Calculated properties

## PuKRb2F6 (space group C2/m)
r2SCAN+U results
site-resolved magnetic moment (Pu): 4.37 μ_B

## BiGaIn2 (space group P4/mmm)
r2SCAN+rVV10 results
Re(ε) at 633 nm: -42
absorptive part ε2 of the complex permittivity for 633 nm light: 27

## C4H12Br4Se2Te (space group P21/c)
r2SCAN+rVV10 results
shortest C–H bond length: 1.09 angstrom
shortest C–Se bond length: 1.95 angstrom
shortest Te–Br bond length: 2.69 angstrom

## Zn15Pd2Ca2 (space group R-3m)
r²SCAN results
⟨V_Bader⟩(Ca): 13.8 Å3
⟨V_Bader⟩(Pd): 18.9 Å3
⟨V_Bader⟩(Zn): 15.6 Å3

## Ce4NaN5 (space group C2/m)
r²SCAN results
mean net atomic charge of Na from Bader analysis: 0.82 e
mean net atomic charge of Ce from Bader analysis: 1.91 e
mean net atomic charge of N from Bader analysis: -1.69 e

## C12H10CoN4O6V2 (space group P-1)
r2SCAN+rVV10 results
C45: -13.8 GPa
C46: 4.9 GPa
C56: -6.6 GPa

## GaFe2LaCa2O8 (space group Pm)
r2SCAN+U results
ΔE_hull: 23 meV atom⁻¹
mass density: 5.13 g/cm³

## CuPt6Mn (space group Fm-3m)
r²SCAN results
⟨V_Bader⟩(Mn): 9.4 Å3
⟨V_Bader⟩(Pt): 16.4 Å3
⟨V_Bader⟩(Cu): 10.0 Å3

## NiBa2H6 (space group Cmce)
r²SCAN results
ΔE_hull: 0.0 meV atom⁻¹
atomisation energy per atom: 3.04 eV/atom
mass density: 4.58 g/cm³

## Pt2PdTi3 (space group Cmmm)
r²SCAN results
N(EF) including spin-orbit coupling: 0.67 per eV per atom

## AuSrBaGeSi2 (space group Fmmm)
r²SCAN results
remark: metallic, and in good metals electrons carry most of the heat
Pugh's ductility index (B/G): 1.42
P-wave velocity VP: 4.51 km/s
transverse acoustic velocity: 2.72 km/s
average sound speed v_avg: 3.01 km/s
T_Debye: 304 K
minimum lattice thermal conductivity: 0.64 W/m-K

## Au2CuPtBa6 (space group R3)
r²SCAN results
C11: 31.0 GPa
C12: 14.9 GPa
C13: 16.2 GPa
C33: 33.1 GPa
C44: 11.2 GPa
C14: -0.9 GPa

## Cu4RhY (space group F-43m)
r²SCAN results
450 nm reflectance: 55 %
550 nm reflectance: 62 %
633 nm reflectance: 54 %
650 nm reflectance: 54 %

## Na3CeSn2Se6 (space group C2/m)
r2SCAN+rVV10 results
calculated band gap Eg: 0.00 eV

## CoVNb (space group Imma)
r²SCAN results
perceptual lightness L*: 82
CIELAB a* (+ red, − green): -1
CIE 1976 b* coordinate: 2
colour coordinate C* (CIELAB): 2

## Rb4OI2 (space group I4/mmm)
r2SCAN+rVV10 results
energy separation ΔE to the next valence band: 0.00 eV